Simulation summary

[vdW-DF-cx] Co2NiCu3 (P3m1), (11-20) surface, 7.4 Å film: density of states within about 0.2 eV of the Fermi level = 1.017 states/eV per atom, spin polarisation near the Fermi level = -65.95 %, largest spin moment on one atom = 1.845 μB
[hybrid DFT (HSE06)] (0001)-oriented Mg3YSc3 surface (P63/m, no. 176), film thickness 7.8 Å: density of states within about 0.2 eV of the Fermi level = 1.260 states/eV per atom